Simulation summary

Calculations on one NO molecule in a-SiO$_{2}$ after densification (permeation bottleneck of one glass cell, within a ring comprising 8 silicon and 8 oxygen atoms, nearest atom of the undisturbed matrix 1.93 Å from the centre, shortest contact 2.39 Å, O to O) with rev-vdW-DF2 on r2SCAN+rVV10 geometries (remark: not checked against measurements; the glass is a bond-switching model; the search can miss sites where the gas takes an electron or reacts) yield a permeation energy barrier ΔE$_{perm}$ (top of the easiest pathway through the glass, with the free gas as zero) of 1.06 eV and a diffusion activation energy E$_{D}$ (maximum along the most favourable pathway through the glass, measured from the most stable site) of 1.34 eV.